Computed values

According to PET-OMat-S (machine-learned potential), Ga2Al4N3As3 (space group P3m1) has a bulk modulus K of 89 GPa. According to PET-MAD-S 1.6 (machine-learned potential), N3Nb2Ta (space group R32) has a bulk modulus K of 260 GPa. At the r²SCAN+D3(BJ) level, ZrSeHBr (space group R3m) shows a bulk modulus K of 43 GPa. According to PET-OMat-S (machine-learned potential), Pt5Sn2 (space group P4/mmm) has a bulk modulus K of 170 GPa. At the PET-OMat-S (machine-learned potential) level, HgMg2S4Zn (space group R3m) shows a bulk modulus K of 56 GPa. At the PBEsol level, CdCu2S2Se2Si (space group C2) shows a bulk modulus K of 77 GPa. According to SevenNet-0 (machine-learned potential), InPbTe2 (space group P4/mmm) has a bulk modulus K of 38 GPa. At the PBEsol level, BiO4Sc (space group Cmmm) shows a bulk modulus K of 159 GPa.